First-principles data

Calculations on cubic zirconium monophosphide (at 5 gigapascals) with WC yield a DOS within ~0.2 eV of E$_{F}$ of 0.450 states/eV per atom and a mean Fermi velocity ⟨v$_{F}$⟩ of 7.988 10⁵ m/s.
Calculations on Sc2In in P63/mmc (+1% biaxial strain in the (11-20) plane, other dimensions held) with DFT (PBEsol) yield a DOS within ~0.2 eV of E$_{F}$ of 1.374 states/eV per atom, an E$_{strained}$ − E$_{unstrained}$ of 2.153 meV atom⁻¹ and an average of the two in-plane principal stresses (tension taken as positive) of 1.585 GPa.
Calculations on Ru$_{2}$CuAl$_{6}$ intermetallic in C2/m, monoclinic (at 10 gigapascals) with DFT (PBE) yield a DOS within ~0.2 eV of E$_{F}$ of 0.208 states/eV per atom.
Calculations on ordered Ta$_{0.5}$Nb$_{0.5}$MoP$_{2}$ in Imm2, orthorhombic (+1.6% (100) biaxial strain, out-of-plane dimension fixed) with DFT (PBE) yield a DOS within ~0.2 eV of E$_{F}$ of 0.516 states/eV per atom, an E$_{strained}$ − E$_{unstrained}$ of 11.79 meV atom⁻¹ and an average of the two in-plane principal stresses (tension taken as positive) of 7.725 GPa.
With DFT-LDA, we obtain for PbSi$_{3}$C$_{2}$Ge$_{2}$ in P3m1, trigonal a DOS within ~0.2 eV of E$_{F}$ of 0.165 states/eV per atom.
With r2SCAN meta-GGA, we obtain for Ti2HgN2 in P4mm a DOS within ~0.2 eV of E$_{F}$ of 0.461 states/eV per atom.
With PW91, we obtain for ScLi$_{2}$ intermetallic in I4/mmm, tetragonal (in the unit cell of ScAg$_{2}$) a DOS within ~0.2 eV of E$_{F}$ of 0.893 states/eV per atom and a mean Fermi velocity ⟨v$_{F}$⟩ of 2.757 10⁵ m/s.
Calculations on Re$_{2}$LuSiC in Cmcm, orthorhombic (in the unit cell of LaRe$_{2}$SiC) with r2SCAN+rVV10 yield a DOS within ~0.2 eV of E$_{F}$ of 0.459 states/eV per atom.
With r2SCAN meta-GGA, we obtain for TiSi in Cmmm a DOS within ~0.2 eV of E$_{F}$ of 0.519 states/eV per atom.
Calculations on B$_{2}$NAs in R3m, rhombohedral (in the unit cell of B$_{2}$NP) with DFT (PBE) yield a DOS within ~0.2 eV of E$_{F}$ of 0.060 states/eV per atom.
With DFT (PBE), we obtain for ordered Mg$_{0.5}$Zn$_{0.5}$Lu$_{2}$Pd in R-3m, rhombohedral (+2.4% (0001) biaxial strain) a DOS within ~0.2 eV of E$_{F}$ of 0.562 states/eV per atom, an E$_{strained}$ − E$_{unstrained}$ of 9.522 meV atom⁻¹ and an average of the two in-plane principal stresses (tension taken as positive) of 2.850 GPa.
Calculations on TiMoN in I-4m2 (+0.8% biaxial strain in the (001) plane) with DFT (PBE) yield a DOS within ~0.2 eV of E$_{F}$ of 0.581 states/eV per atom, an E$_{strained}$ − E$_{unstrained}$ of 1.976 meV atom⁻¹ and an average of the two in-plane principal stresses (tension taken as positive) of 3.283 GPa.
With DFT (PBE), we obtain for the titanium mercury lead carbide Ti$_{4}$HgPbC$_{2}$ in P-6m2, hexagonal (+1% (11-20) biaxial strain) a DOS within ~0.2 eV of E$_{F}$ of 0.411 states/eV per atom.
With r2SCAN meta-GGA, we obtain for hcp cadmium metal in P6$_{3}$/mmc, hexagonal (at 4.5 gigapascals) (remark: doubtful: the cell may not be fully relaxed) a DOS within ~0.2 eV of E$_{F}$ of 0.261 states/eV per atom and a mean Fermi velocity ⟨v$_{F}$⟩ of 12.00 10⁵ m/s.
Calculations on NiCuAl$_{2}$ intermetallic in Imm2, orthorhombic (+0.5% strain applied along the [001] axis) with DFT (PBEsol) yield a DOS within ~0.2 eV of E$_{F}$ of 0.380 states/eV per atom, a mean Fermi velocity ⟨v$_{F}$⟩ of 6.690 10⁵ m/s and an E$_{strained}$ − E$_{unstrained}$ of 0.075 meV atom⁻¹.
With AM05, we obtain for WZrS$_{3}$Te in P3m1, trigonal a DOS within ~0.2 eV of E$_{F}$ of 0.609 states/eV per atom.
Calculations on a sheet of FeNbSe4 with vdW-DF yield a DOS within ~0.2 eV of E$_{F}$ of 0.277 states/eV per atom.
Calculations on Ge$_{2}$InGaTe$_{5}$ in P3m1, trigonal with DFT (PBE) yield a DOS within ~0.2 eV of E$_{F}$ of 0.323 states/eV per atom.
With r2SCAN+rVV10, we obtain for B2 AuMg in Pm-3m, cubic a DOS within ~0.2 eV of E$_{F}$ of 0.256 states/eV per atom and a mean Fermi velocity ⟨v$_{F}$⟩ of 13.66 10⁵ m/s.
With r2SCAN meta-GGA, we obtain for CoCu intermetallic in P-6m2, hexagonal (-2.4% (11-20) biaxial strain) a DOS within ~0.2 eV of E$_{F}$ of 0.609 states/eV per atom, a mean Fermi velocity ⟨v$_{F}$⟩ of 4.774 10⁵ m/s, a near-E$_{F}$ spin polarization of -54.59 % and a largest atomic spin magnetic moment of 1.926 Bohr magnetons.
With DFT (PBE), we obtain for AgAu$_{2}$Sn intermetallic in F-43m, cubic (in the unit cell of AgCu$_{2}$Sn) a DOS within ~0.2 eV of E$_{F}$ of 0.222 states/eV per atom and a mean Fermi velocity ⟨v$_{F}$⟩ of 11.01 10⁵ m/s.
Calculations on the yttrium nickel gallium carbide YNi$_{2}$Ga$_{2}$C in I4/mmm, tetragonal with DFT (PBEsol) yield a DOS within ~0.2 eV of E$_{F}$ of 0.465 states/eV per atom.
Calculations on the barium titanium tin sulfide BaTi$_{2}$SnS$_{6}$ in P4/mmm, tetragonal with DFT (PBE) (remark: doubtful) yield a DOS within ~0.2 eV of E$_{F}$ of 0.249 states/eV per atom.
Calculations on the zinc gold gallium antimonide Zn$_{3}$Au$_{3}$GaSb in R3m, rhombohedral with DFT (PBEsol) yield a DOS within ~0.2 eV of E$_{F}$ of 0.302 states/eV per atom.